First-principles data

When MnFe₁₄Ga (space group Cmmm, No. 65) is calculated with r2SCAN meta-GGA, the d ln M/d ln V is 0.71 and the inverse volume compressibility is 152 GPa. When HfCoNiSi₂ (space group I-4m2, No. 119) is calculated with r2SCAN meta-GGA, the d ln M/d ln V is 1.72 and the inverse volume compressibility is 187 GPa. We ran r2SCAN meta-GGA on Ti₄SiBi₂ (space group I4/mcm, No. 140) and found that its d ln M/d ln V is 3.65 and its inverse volume compressibility is 86.0 GPa. When Ti₂FeIr₉ (space group P4/mmm, No. 123) is calculated with r2SCAN meta-GGA, the d ln M/d ln V is 0.85 and the inverse volume compressibility is 315 GPa. When NiPt(CN)6 (space group Fm-3m) is calculated with r2SCAN meta-GGA, the d ln M/d ln V is -0.31 and the inverse volume compressibility is 62.7 GPa. When Cu₂Cr₃HfSe₈ (space group R-3m, No. 166) is calculated with r2SCAN meta-GGA, the d ln M/d ln V is 0.57 and the inverse volume compressibility is 78.1 GPa. We ran r2SCAN meta-GGA on CaCu5-type YNi₅ and found that its d ln M/d ln V is 1.33 and its inverse volume compressibility is 164 GPa. We ran r2SCAN meta-GGA on La₂Co₂GeSi (space group P4mm, No. 99) and found that its d ln M/d ln V is 0.57 and its inverse volume compressibility is 53.0 GPa.